Simulation summary

* intermetallic Cd2Al [Cmmm, orthorhombic]: HISS DOS near E_F (about ±0.2 eV) 0.281 states/eV per atom
* intermetallic Rh2Ni3 [Immm, orthorhombic], -1.5% biaxial strain in the (100) plane: optB88-vdW DOS near E_F (about ±0.2 eV) 1.958 states/eV per atom, spin polarization ratio near the Fermi energy -0.78 %, maximum local spin moment 0.262 μB
* YNiB2 [Amm2], +2.25% uniaxial strain along [100]: r²SCAN+rVV10 DOS near E_F (about ±0.2 eV) 0.555 states/eV per atom, mean carrier speed at the Fermi energy 2.841 10⁵ m/s, strain-induced change in total energy 3.674 meV atom⁻¹, uniaxial normal stress (compression negative) 3.760 GPa
* tantalum cobalt silicide (Ta4CoSi) [I422, tetragonal]: HSE03+SOC DOS near E_F (about ±0.2 eV) 0.727 states/eV per atom
* Ga5NAs4 [R3m, rhombohedral]: r²SCAN+rVV10 DOS near E_F (about ±0.2 eV) 0.056 states/eV per atom
* Ta5VCN2 [P3m1, trigonal]: r²SCAN (remark: doubtful) DOS near E_F (about ±0.2 eV) 0.414 states/eV per atom
* ordered Ba0.5Ca0.5AuAg [P-3m1, trigonal], at 4 GPa: r²SCAN+D3(BJ) DOS near E_F (about ±0.2 eV) 0.285 states/eV per atom
* lanthanum copper silicide (LaCuSi) [I-4m2, tetragonal]: r²SCAN DOS near E_F (about ±0.2 eV) 0.623 states/eV per atom, ħω_p (directional average) 2.628 eV, ħω_p,ab 2.664 eV, intraband plasma frequency ω_p (E ∥ c) 2.554 eV, direction-averaged resistivity scaling figure of merit (ρ_0λ) 22.89 10⁻¹⁶ Ω m², (ρλ)_ab 21.19 10⁻¹⁶ Ω m²
* intermetallic Zr2ReRh [P4/mmm, tetragonal], on the lattice of Zr2FeRh: LAK DOS near E_F (about ±0.2 eV) 0.265 states/eV per atom
* intermetallic WRh [P4/nmm, tetragonal], on the lattice of WAg: MS1 DOS near E_F (about ±0.2 eV) 0.941 states/eV per atom
* intermetallic PtAl7 [P2/m, monoclinic]: WC DOS near E_F (about ±0.2 eV) 0.368 states/eV per atom
* cadmium manganese phosphide (CdMnP) [P4/nmm, tetragonal]: r²SCAN DOS near E_F (about ±0.2 eV) 0.316 states/eV per atom, spin polarization ratio near the Fermi energy 2.88 %, maximum local spin moment 3.740 μB